Calculated properties

Q: What does MACE-MPA-0 (machine-learned potential) give for TiZrHfSe6 [Cm, monoclinic] (remark: doubtful: it includes the strain energy of another functional's geometry)?
A: The mixing energy relative to Zr2TiSe6 and Hf2TiSe6 in the C2/m structure is -0.049 meV per atom.